Simulation summary

BaNiN [Pnma] by r²SCAN => shear modulus μ 27 GPa, modulus of elasticity 70 GPa
W₂C [Pbcn] by PBEsol => shear modulus μ 180 GPa, modulus of elasticity 462 GPa; vs measured: W2C (close-packed hexagonal, P63/mmc): Young's modulus 421 GPa
Fe₃Sn₇ [Im3̄m] by r²SCAN => shear modulus μ 27 GPa, modulus of elasticity 69 GPa
TiTa₂Mo [F4̄3m] by r²SCAN => shear modulus μ 45 GPa, modulus of elasticity 126 GPa
BaTiSi3O9 [P-6c2] by r²SCAN => shear modulus μ 62 GPa, modulus of elasticity 158 GPa
CsK2Ag3As2 [R-3m] by r²SCAN+rVV10 => shear modulus μ 15 GPa, modulus of elasticity 39 GPa
HgSb₂ [P3̄m1] by r²SCAN+rVV10 => shear modulus μ 17 GPa, modulus of elasticity 43 GPa
Nb₃Ge₂ [P4/mbm] by r²SCAN => shear modulus μ 96 GPa, modulus of elasticity 245 GPa
MnFeB₂ [Pmc2₁] by r²SCAN => shear modulus μ 176 GPa, modulus of elasticity 404 GPa
YZr2Ru3 [P-3m1] by r²SCAN => shear modulus μ 77 GPa, modulus of elasticity 199 GPa
RbScO₂ [P6₃/mmc] by r²SCAN => shear modulus μ 63 GPa, modulus of elasticity 158 GPa
La₂SnO [Cmcm] by r²SCAN => shear modulus μ 32 GPa, modulus of elasticity 82 GPa
BiSbO₅ [P2₁2₁2₁] by r²SCAN => shear modulus μ 28 GPa, modulus of elasticity 75 GPa
ZnAl₂Se₂S₂ [C2] by r²SCAN+rVV10 => shear modulus μ 30 GPa, modulus of elasticity 75 GPa
orthorhombic perovskite NaFeF₃ by r²SCAN+U => shear modulus μ 25 GPa, modulus of elasticity 68 GPa
ordered Y₅Ge₁.₅Si₁.₅ [P6̄2m] by r²SCAN => shear modulus μ 56 GPa, modulus of elasticity 135 GPa
MnRh₄ [I4/m] by r²SCAN => shear modulus μ 124 GPa, modulus of elasticity 315 GPa
Y2SnSe [Cmcm] by r²SCAN => shear modulus μ 40 GPa, modulus of elasticity 101 GPa
Li5Fe3As2O10 [P1] by r²SCAN+U => shear modulus μ 55 GPa, modulus of elasticity 140 GPa
LiGaGe₂O₆ [C2/c] by r²SCAN+U => shear modulus μ 60 GPa, modulus of elasticity 153 GPa
Sc₄SbTe₃ [P3̄m1] by r²SCAN+rVV10 => shear modulus μ 41 GPa, modulus of elasticity 103 GPa
Y5AlTe4 [I4/m] by r²SCAN => shear modulus μ 35 GPa, modulus of elasticity 87 GPa
Fe₃Ga₄ [C2/m] by r²SCAN => shear modulus μ 67 GPa, modulus of elasticity 170 GPa
zeta-Ta₄C₃ by r²SCAN => shear modulus μ 189 GPa, modulus of elasticity 469 GPa